Computed values

1. aluminum arsenide, (110) film, approx. thickness 14 Å, P instead of the outermost As: GGA-PBEsol mean nearest-neighbour distance 2.408 Å, thickness excluding van der Waals radii 12.18 Å, nearest-neighbour distance from a substitution site to the rest of the slab 2.355 Å
2. wurtzite ZnO in P63mc, (10-10) surface, 5.7 Å film: r²SCAN mean nearest-neighbour distance 1.877 Å, slab thickness between the outermost nuclei 3.808 Å, minimum nearest-neighbour distance 1.855 Å